Calculated properties

HSE06 gives O interstitial near the amorphous SiO2/amorphous InGaZnO4 interface (1.2 Å into the amorphous InGaZnO4 from interface 1, bonded to 1 In + 1 O at charge +2, bonded to 2 Ga + 1 In at charge -2) (remark: one site in one model) a total spin moment in charge state +2 of 2 μB, a shortest bond distance from the O atom, to a neighboring O, charge state +2 of 1.190 Å, an IAO atomic charge of O for the defect in charge state +2 of 0.02 e and a peak single-atom spin from Hirshfeld population analysis, on O, in the +2 charge state of 0.99 μB.

HSE06 gives H interstitial near the Si(111) interface with Si3N4 (4.1 Å into Si from interface 2, 2 Si bonds at q = +1, 1 Si bonds at q = -1) (remark: one site in one model; its depth differs with its charge) a total spin moment in charge state -1 of 0.00 μB, a H–Si bond length, the shortest bond of the H atom, in charge state -1 of 1.745 Å and an IAO atomic charge of H for the defect in charge state -1 of -0.25 e.

HSE06 predicts that V_P near the interface of pseudomorphic In0.5Ga0.5P on GaAs(001) (0.7 Å deep in In0.5Ga0.5P from interface 1, site coordinated by 3 Ga and 1 In) (remark: one site in one model) has a total spin moment in charge state 0 of 1 μB, a min. Ga-In distance across vacancy (charge state 0) of 3.02 Å and a peak single-atom spin from Hirshfeld population analysis, on Ga, in the 0 charge state of 0.25 μB.

HSE06 gives the Hf_Si point defect near the HfO2/Si(001) interface (8.1 Å into the Si from interface 2, the lower (001) face of Si against HfO2, at a site bonded to 4 Si) (remark: one site in one model; its depth differs with its charge) a total spin moment in charge state +1 of 1 μB, a Hf–Si bond length, the shortest bond of the Hf atom, in charge state +1 of 2.533 Å, an IAO atomic charge of Hf for the defect in charge state +1 of 0.59 e and a peak single-atom spin from Hirshfeld population analysis, on Hf, in the +1 charge state of 0.16 μB.

HSE06 gives O interstitial near the amorphous HfO2/amorphous In3GaZn2O8 interface (4.3 Å from interface 2 in the amorphous In3GaZn2O8 layer, with 2 In and 2 Zn nearest neighbors at charge +2 versus 3 In and 1 Zn at charge -2) (remark: one site in one model; the defect moves or rebonds away from this site; its depth differs with its charge) a total spin moment in charge state +2 of 2 μB, an O–Zn bond length, the shortest bond of the O atom, in charge state +2 of 1.879 Å, an IAO atomic charge of O for the defect in charge state +2 of -1.04 e and a peak single-atom spin from Hirshfeld population analysis, on O, in the +2 charge state of 0.97 μB.

HSE06 gives an O vacancy adjacent to 2 Al atoms substituted for 2 Hf atoms near the monoclinic HfO2(001)–amorphous SiO2 interface (z = 0.2 Å into m-HfO2, with z = 0 at interface 1) (remark: one site in one model; its depth differs with its charge) a total spin moment in charge state +2 of 0.00 μB.

HSE06 predicts that a vacancy on an O site with H incorporated, near the interface of Al2O3 on GaAs(001) with As termination (depth 1.8 Å into a-Al2O3 above interface 1, the upper GaAs(001) face with As termination) (remark: one site in one model) has a total spin moment in charge state +1 of 0.00 μB, a H–Al bond length, the shortest bond of the H atom, in charge state +1 of 1.655 Å and an IAO atomic charge of H for the defect in charge state +1 of -0.24 e.

HSE06 gives an As vacancy near the interface of In0.5Ga0.5As strained in-plane to the InP(001) lattice (3.7 Å deep in In0.5Ga0.5As from interface 1, site coordinated by 2 Ga and 2 In) (remark: one site in one model) a total spin moment in charge state +1 of 0.00 μB and a d_min(In–In) across the vacancy, q = +1 of 3.06 Å.